Calculated properties

[DFT (r2SCAN)] Eu3GaO (Pm-3m) (remark: the magnetic order is undecided): maximum atomic magnetic moment μ_max = 6.66 Bohr magnetons, J_s = 2.07 T, Fermi-level spin polarization magnitude = 35 %, energy by which FM order is favored over the best competing order = 2 meV per magnetic atom
[DFT (r2SCAN)] Ir5Co2Ge (No. 38): E_form = 0.1 eV/atom